Computed values

amorphous Zn62In21Sn17 oxide; r2SCAN (remark: a learned potential made the glass); ε(0) 14.0
amorphous C35H28Si27O10 at 2.338 g/cm³; r2SCAN (remark: a learned potential made the glass); ε(0) 6.85
glassy Ta2O5-HfO2-SiO2 (molar ratio 39.9:50.3:9.8); r2SCAN (remark: a learned potential made the glass); ε(0) 16.0
glassy Al2O3-SiO2-Y2O3-P2O5 (molar ratio 23.1:46.2:20:10.8); r2SCAN (remark: a learned potential made the glass); ε(0) 8.06